Bi₄O₂(SO₄)S₃ [Cm] by r2SCAN+rVV10 => magnetic moment 0.00 μ_B/atom
vanadium palladium antimonide (V₃PdSb₃) [P2₁/c] by r2SCAN+rVV10 (remark: the magnetic order is undecided) => magnetic moment 0.00 μ_B/atom
copper tin telluride (Cu₄SnTe₄) [P2/m] by r2SCAN+rVV10 => magnetic moment 0.00 μ_B/atom
barium silver oxide (BaAg₄O₃) [Pbcn] by DFT (r2SCAN) => magnetic moment 0.00 μ_B/atom